DFT results

MgCu (space group P4/mmm); r2SCAN; electrical resistivity at 300 K 4.0 μΩ cm
Li2CdSiSeSTe2 (space group Cm); r2SCAN (remark: doubtful); hole conductivity effective mass (directional harmonic mean) 0.676 mₑ
YInGa2N4 (space group P3m1); PET-OMat-S (machine-learned potential); B0 126 GPa
HfAl5 (space group Cmmm), ε_[001] = -1%, uniaxial; PBEsol; frequency of the lowest Γ-point optical mode (negative values denote imaginary frequencies) 144.8 1/cm
Rb2GeF2Cl4 (space group C2/m); WC; electron effective mass m* 0.84 mₑ
Nb2SnSe6 (space group P-3m1); HSE06+D3(BJ); cell volume per atom 21.5 Å^3/atom
AgPbBr3 (space group Pm); r2SCAN; theoretical smallest valence-to-conduction band gap at the same k-point 2.696 eV
BaZnSiGe2 (space group I4mm); r2SCAN; average DOS within approximately ±0.2 eV of the Fermi level 0.269 states/eV per atom; Drude ħω_p (rms average over x, y and z) 6.036 eV; Drude ħω_p (ab-plane component) 7.241 eV; orientationally averaged ρλ figure of merit 14.81 10⁻¹⁶ Ω m²; ab-plane ρ × λ 10.68 10⁻¹⁶ Ω m²